step in which adsorbed MoO$_2$(CH$_3$)F and adsorbed H react to give adsorbed MoO$_2$F and adsorbed CH$_4$ on Mo(110) | optB88-vdW//rev-vdW-DF2 (remark: this method puts whole depositions too far uphill) | reaction energy relative to isolated adsorbed species, without coadsorbate interactions 0.13 eV
formation of cyclo[C(CHCH$_2$)CHCHCHCHCH]* and H* from cyclo[C(CHCH$_3$)CHCHCHCHCH]* on the Ru(0001) facet | r²SCAN+rVV10//rev-vdW-DF2 (remark: not checked against measurements) | reaction energy relative to isolated adsorbed species, without coadsorbate interactions -0.46 eV
amorphous SrTiO3, reaction Sr-O + H2O → Sr-OH + H-O of one molecule with one Sr-O bond, lowest found in a search over such bonds | r²SCAN on r²SCAN+rVV10 geometries (remark: the same calculation in r2SCAN+rVV10 missed its lab check on reaction energies; a learned potential made the glass; the search is unsure in glasses with a metal; the attacked bond doesn't fully break) | product-state energy with the free molecule plus empty glass as the zero of energy (negative = more stable) -0.95 eV
the reaction N2* → 2 N* on Rh(111) precovered with 9.9 O per nm², 1.01 nm² cell | RPBE//rev-vdW-DF2 (remark: not checked against measurements; the layer rearranges into a higher form than its reference, and a lower one may exist; the search may have missed a lower arrangement of the layer) | reaction energy relative to isolated adsorbed species, without coadsorbate interactions 3.09 eV
surface reaction TiF$_4$_ads + Al_ads → TiF$_3$_ads + AlF_ads on Al-terminated Al$_3$Ti(110) | rev-vdW-DF2 (remark: this method puts whole depositions too far uphill) | reaction energy relative to isolated adsorbed species, without coadsorbate interactions 0.52 eV
the reaction SiI2OCH3* → CH3O* + SiI2* on Si-terminated TaSi2(10-12) | RPBE//rev-vdW-DF2 (remark: not checked against measurements) | reaction energy relative to isolated adsorbed species, without coadsorbate interactions 0.06 eV
amorphous SiO2 with 4.1 OH per nm², reaction Mo(MeCp)(CO)2(NO) → Mo(MeCp)(CO)(NO)* + CO (Mo(MeCp)(CO)2(NO) = dicarbonyl(methylcyclopentadienyl)(nitrosyl)molybdenum), 1.45 nm² cell | optB88-vdW//r²SCAN+rVV10 (remark: not checked against measurements; one patch of a glass that a learned potential made; the slab has a lower form) | energy change of reaction from isolated reactants to adsorbed products 0.44 eV | reaction energy to the fully separated products, referenced to the separated reactants 0.62 eV | desorption energy E$_{des}$ of the gas-phase product 0.18 eV
CH$_3$C(CH$_3$)OH(ads) → CH$_3$C(CH$_3$)O(ads) + H(ads) on the Co(0001) surface | rev-vdW-DF2 (remark: not checked against measurements) | reaction energy relative to isolated adsorbed species, without coadsorbate interactions -0.82 eV
dissociation of adsorbed CH$_3$CHNCH$_3$ into adsorbed CH$_3$CNCH$_3$ and H on the Al/Sc-terminated Al$_3$Sc(111) surface | r²SCAN+rVV10//rev-vdW-DF2 (remark: not checked against measurements) | reaction energy relative to isolated adsorbed species, without coadsorbate interactions -0.05 eV
dissociation of adsorbed CH$_2$C into adsorbed CHC and H on the Ni/Si-terminated NiSi(111) surface | optB88-vdW//rev-vdW-DF2 (remark: not checked against measurements) | reaction energy relative to isolated adsorbed species, without coadsorbate interactions 0.51 eV
reaction AlCpI* → Al(Cp)* + I* on Al/Ni-terminated NiAl(110) | RPBE//rev-vdW-DF2 (remark: this method puts whole depositions too far uphill) | reaction energy relative to isolated adsorbed species, without coadsorbate interactions -0.61 eV
a-Si:H with 10 at.% H (H$_{12}$Si$_{108}$ model), reaction Si-Si + NH3 → Si-NH2 + H-Si of one molecule with one Si-Si bond, for one 2.37 Å bond taken as typical, between an attacked Si with 4 Si nearest neighbours and a leaving Si with 4, at 90°, 96° and 116° to the bond | r²SCAN on r²SCAN+rVV10 geometries (remark: the same calculation in r2SCAN+rVV10 missed its lab check on reaction energies; a learned potential made the glass; other bonds change too; some cells of the glass have a lower form) | product-state energy with the free molecule plus empty glass as the zero of energy (negative = more stable) 1.02 eV
Cu(111) (clean surface), reaction AlMe3 → AlMe2* + Me* (AlMe3 = trimethylaluminium) at a full inhibitor layer of acetic acid (bound by AcOH → C2H3O2* + ½ H2; 6.7 per nm²), less one molecule per cell,, 1.48 nm² periodic slab model | optB88-vdW//r²SCAN+rVV10 (remark: not checked against measurements; the inhibitors move aside, over an unknown barrier) | energy change of reaction from isolated reactants to adsorbed products -1.92 eV
H atom transfer from adsorbed SiH$_2$Br to the Si-terminated Mo$_3$Si(110) surface, leaving SiHBr* | optB88-vdW//rev-vdW-DF2 (remark: not checked against measurements) | reaction energy relative to isolated adsorbed species, without coadsorbate interactions 0.21 eV
RhCl₃* + SiH₃* → RhCl₂* + SiH₃Cl* on Si-terminated RhSi(011) (MnP-type, b < a < c) | r²SCAN+rVV10//rev-vdW-DF2 (remark: this method puts whole depositions too far uphill) | reaction energy relative to isolated adsorbed species, without coadsorbate interactions 0.36 eV
a-ZrSiO$_4$, reaction Zr-O + H2O → Zr-OH + H-O of one molecule with one Zr-O bond, one bond chosen for a low-lying TS, d(Zr–O) = 2.07 Å, ∠Zr–O–Zr = 99° and 155° from this bond, 5 O on the attacked Zr, 3 Zr on the leaving O | rev-vdW-DF2 on r²SCAN+rVV10 geometries (remark: the same calculation in r2SCAN+rVV10 missed its lab check on reaction energies; a learned potential made the glass; other bonds change too; the search is unsure in glasses with a metal; the attacked bond doesn't fully break) | product-state energy with the free molecule plus empty glass as the zero of energy (negative = more stable) -0.94 eV
amorphous HfO$_2$ with 6.7 OH/nm², reaction [C2H3O2]* + HfCp2Me2 → Me* + [C2H3O2]Hf(C5H5)2Me* (HfCp2Me2 = bis(cyclopentadienyl)dimethylhafnium) at a full inhibitor layer of acetic acid (bound by AcOH + OH* → C2H3O2* + H2O; 6.7 per nm²), less one molecule per cell,, 1.19 nm² periodic slab model | rev-vdW-DF2//r²SCAN+rVV10 (remark: not checked against measurements; one patch of a glass that a learned potential made) | energy change of reaction from isolated reactants to adsorbed products 0.71 eV
a-Si$_3$N$_4$ slab terminated by NH$_2$ (4.3 nm⁻²) and NH (4.3 nm⁻²), reaction N-H* + Ru(tmm)(CO)3 → N-Ru(CO)3(tmm·H)* (Ru(tmm)(CO)3 = tricarbonyl(trimethylenemethane)ruthenium) at a full inhibitor layer of trichloro(propyl)silane (bound by Si(nPr)Cl3 + H* → SiC3H7Cl2* + HCl; 2.6 per nm²), less one molecule per cell,, 1.16 nm² periodic slab model | r²SCAN+rVV10 (remark: not checked against measurements; its edge-sharing tetrahedra may be unusually reactive; one patch of a glass that a learned potential made; the slab has a lower form) | energy change of reaction from isolated reactants to adsorbed products 0.74 eV
a-SiO$_2$ (1 OH per 6 Si, Si$_{36}$O$_{75}$H$_6$ supercell), reaction Si-OH + HCl → Si-Cl + H2O of one molecule with one Si-OH bond, attack at Si 4-fold coordinated by O, leaving O linked to 1 H and 1 Si with a 124° bond angle, one 1.62 Å bond chosen for low product energy | PBE0-D3(BJ) on r²SCAN+rVV10 geometries (remark: the same calculation in r2SCAN+rVV10 missed its lab check on reaction energies; the glass is a bond-switching model) | net reaction energy (zero at infinitely separated molecule and glass, byproduct evolved as free gas, exothermic negative) 0.06 eV
the reaction SiH2N(CH3)2* → N(CH3)2* + SiH2* on Si-terminated IrSi(011) (axes b < a < c) | rev-vdW-DF2 (remark: not checked against measurements) | reaction energy relative to isolated adsorbed species, without coadsorbate interactions 0.43 eV
Pt(111) (clean surface), reaction Hacac → acac* + H* (by O-H scission; Hacac = acetylacetone (enol)), 1.07 nm² periodic slab model | RPBE//r²SCAN+rVV10 (remark: not checked against measurements; its electronic state is in doubt) | energy change of reaction from isolated reactants to adsorbed products 0.81 eV
CCHCO(ads) → CCHC(ads) + O(ads) on the Ir(211) surface | r²SCAN+rVV10//rev-vdW-DF2 (remark: not checked against measurements) | reaction energy relative to isolated adsorbed species, without coadsorbate interactions -0.22 eV
hydrogen transfer from adsorbed SiH$_2$Br$_2$ to the Si-terminated (10$\bar{1}$1) surface of hexagonal MoSi$_2$ to form adsorbed SiHBr$_2$ | optB88-vdW//rev-vdW-DF2 (remark: not checked against measurements; the surface itself rearranges) | reaction energy relative to isolated adsorbed species, without coadsorbate interactions -0.72 eV
surface decomposition of CH$_3$CH(CH$_3$)N* to CH$_3$C(CH$_3$)N* + H* on the Al termination of θ-CuAl$_2$(001) | r²SCAN+rVV10//rev-vdW-DF2 (remark: not checked against measurements) | reaction energy relative to isolated adsorbed species, without coadsorbate interactions 0.99 eV
dissociation of adsorbed H$_2$ into 2 adsorbed H atoms on Al/Rh-terminated RhAl(110) | RPBE//rev-vdW-DF2 (remark: not checked against measurements) | reaction energy relative to isolated adsorbed species, without coadsorbate interactions -0.43 eV
reaction TiCpCl2* + AlH(CH3)2Cl* → TiHCpCl2* + Al(CH3)2Cl* on Al-terminated γ-TiAl(110) | r²SCAN+rVV10//rev-vdW-DF2 (remark: this method puts whole depositions too far uphill; the energy of spin polarization is rev-vdW-DF2's; a bond is so stretched that an adsorbate may be little more than its pieces; the slab's lower magnetic state isn't used) | reaction energy relative to isolated adsorbed species, without coadsorbate interactions -0.19 eV
reaction Ti(N(CH3)2)3(Cp)* → Ti(CH3NCH2)(N(CH3)2)2(Cp)* + H* on Si-terminated TiSi(210) (axes b < c < a) | rev-vdW-DF2 (remark: this method puts whole depositions too far uphill) | reaction energy relative to isolated adsorbed species, without coadsorbate interactions 0.23 eV
formation of CH$_3$CHCH$_2$* and Pt* from Pt(CH$_2$CHCH$_2$)* and H* on the Si-terminated (011) surface of PtSi (lattice constants b < a < c) | r²SCAN+rVV10//rev-vdW-DF2 (remark: this method puts whole depositions too far uphill) | reaction energy relative to isolated adsorbed species, without coadsorbate interactions 0.50 eV
pristine (100) surface of TiN, reaction MoO2Cl2 → MoO2Cl2* (between the inhibitors) at a full inhibitor layer of aniline (bound by aniline → C6H6N* + ½ H2; 4.5 per nm²), 1.78 nm² periodic slab model | r²SCAN+rVV10 (remark: not checked against measurements) | energy change of reaction from isolated reactants to adsorbed products -2.87 eV
H-covered Si(001)-2×1, reaction Cl(g) + H* → HCl(g) (abstraction by a radical) at a surface Ge atom next to Ge, 2.36 nm² cell | RPBE//r²SCAN+rVV10 (remark: not checked against measurements) | reaction energy with both reactants and products at infinite separation -1.47 eV | energy of the adsorbed products relative to the separated reactants, before desorption -1.39 eV | desorption energy E$_{des}$ (gaseous product) -0.08 eV
m-ZrO$_2$($\bar{1}$11) hydroxylated with 4.5 bridging OH nm⁻², reaction Zr(NMe2)4 → Zr(NMe2)3* + NMe2* (with further changes of bonds; Zr(NMe2)4 = tetrakis(dimethylamido)zirconium), 1.33 nm² periodic slab model | r²SCAN+rVV10 (remark: not checked against measurements; other bonds change too) | energy change of reaction from isolated reactants to adsorbed products -4.16 eV
otherwise H-covered Si(001) with a (2×1) reconstruction, reaction SnCl4(g) → SnCl3* + Cl* (dissociative adsorption) at the two atoms of one dimer (bare Si and bare Si), 2.36 nm² simulation cell | HSE06-D3(BJ)//r²SCAN+rVV10 with a ωB97M-V cluster correction (remark: not checked against measurements) | energy of reaction, from isolated reactants to product -3.55 eV